Computed values

GGA-PBEsol run on rock salt HfC (Fm-3m, no. 225), S dopant on a C site (S_C), 1 out of 27 finished: substitution energy = -0.92 eV
optB88-vdW run on face-centered cubic Pt, substitutional Zn dopant (Zn_Pt), 1 out of 27 (remark: doubtful: it includes the strain energy of another functional's geometry) finished: substitution energy = -1.43 eV
r²SCAN+rVV10 run on trigonal TaWSSe3 (P3m1, no. 156), Bi dopant on a S site (Bi_S), 1 out of 4 (remark: doubtful: it includes the strain energy of another functional's geometry) finished: substitution energy = 2.95 eV
LDA run on wurtzite ZnS (P6_3mc, no. 186), P dopant on a S site (P_S), 1 out of 18 (remark: doubtful: it includes the strain energy of another functional's geometry) finished: substitution energy = 2.64 eV
PBE+D3(BJ) run on BiSbTe2 (P3m1), As substituting for Sb (site 1 of 3), 1 in 9 (remark: doubtful) finished: substitution energy = 0.11 eV
PBE+D3(BJ) run on Sb4Se3Te3 (Pm), Br substituting for Te (site 1 of 3), 1 in 12 (remark: doubtful) finished: substitution energy = -0.53 eV
rev-vdW-DF2 run on trigonal indium aluminum arsenide In5AlAs6 (P3m1, no. 156), Pb dopant on an In site (Pb_In) (site 1 of 5), 1 out of 15 (remark: doubtful: it includes the strain energy of another functional's geometry) finished: substitution energy = 1.12 eV
GGA-PBE run on orthorhombic Si2N2O (Cmc2_1, no. 36), S dopant on a N site (S_N), 1 out of 12 finished: substitution energy = 4.80 eV
r²SCAN run on trigonal gallium aluminum nitride GaAl5N6 (P31m, no. 157), C dopant on a N site (C_N) (site 2 of 3), 1 out of 18 finished: substitution energy = 4.95 eV
GGA-PBEsol run on YSc3AlN5 (R3m), O substituting for N (site 1 of 5), 1 in 15 (remark: doubtful: it includes the strain energy of another functional's geometry) finished: substitution energy = -3.15 eV
rev-vdW-DF2 run on orthorhombic iron telluride FeTe (Cmme, no. 67), Ga dopant on a Fe site (Ga_Fe), biaxial ε∥ = -2.4% on (001), doping level 1/16 finished: substitution energy = 0.40 eV
SCAN run on ZrTa2C3 (P-3m1), Hf substituting for Zr, 1 in 4 (remark: doubtful: it includes the strain energy of another functional's geometry) finished: substitution energy = -0.14 eV
MACE-MPA-0 (machine-learned potential) run on rhombohedral lanthanum yttrium aluminum oxide LaYAl2O6 (R32, no. 155), Bi dopant on an Y site (Bi_Y), 1 out of 4 finished: substitution energy = 6.16 eV
PET-MAD-S 1.6 (machine-learned potential) run on tetragonal tin lead sulfide SnPbS2 (P4/mmm, no. 123), Ga dopant on a Pb site (Ga_Pb), 1 out of 8 finished: substitution energy = 0.87 eV
GGA-PBE run on tetragonal Fe-Cu-Al compound FeCu4Al5 (P4/mmm, no. 123), Co dopant on a Fe site (Co_Fe), 1 out of 4 (remark: doubtful: it includes the strain energy of another functional's geometry) finished: substitution energy = -0.31 eV
PET-MAD-S 1.6+D3(BJ) (machine-learned potential) run on tetragonal lithium silver indium telluride LiAgIn2Te4 (I-4, no. 82), Na dopant on a Li site (Na_Li), 1 out of 4 finished: substitution energy = 0.39 eV
r²SCAN run on monoclinic ordered CdS0.4Se0.2Te0.4 (Cm, no. 8), Br dopant on a Te site (Br_Te) (site 2 of 2), 1 out of 6 finished: substitution energy = 0.11 eV
MACE-MPA-0 (machine-learned potential) run on face-centered cubic Ag, substitutional Pt dopant (Pt_Ag), 1 out of 27 finished: substitution energy = -0.04 eV
PW91 run on monoclinic GeSSe (C2, no. 5), Si dopant on a Ge site (Si_Ge), 1 out of 12 (remark: doubtful: it includes the strain energy of another functional's geometry) finished: substitution energy = -0.85 eV
r²SCAN run on trigonal ruthenium cobalt nickel germanide RuCoNiGe6 (P3m1, no. 156), In dopant on a Ge site (In_Ge) (next to 1 Co, 6 Ge and 3 Ru), 1 out of 24 (remark: doubtful: it includes the strain energy of another functional's geometry) finished: substitution energy = -0.53 eV
GGA-PBEsol run on β-MoB2, C dopant on a B site (C_B) (site 1 of 2), 1 out of 16 finished: substitution energy = 1.33 eV
PET-OMat-S (machine-learned potential) run on C16 Zr2Ni (I4/mcm), Fe substituting for Ni, 1 in 8 finished: substitution energy = 0.60 eV
GGA-PBE run on tetragonal Tl6Sb5Bi (P-4m2, no. 115), Cd dopant on a Tl site (Cd_Tl) (site 2 of 3), 1 out of 12 finished: substitution energy = -0.15 eV
r²SCAN run on cubic Na3OCl (Pm-3m, no. 221), Se dopant on a Cl site (Se_Cl), 1 out of 8 finished: substitution energy = 2.43 eV